Crystal; Space group; Case; Functional; Energy in PBEsol above the lower structure in its try's report [meV per atom]
AlAsO4; Cmmm; compare: structure; PBEsol against the same structure; -38
LiAlH4 (lithium aluminum hydride); I4_1/a, tetragonal; compare: structure; PBEsol against the same structure; 26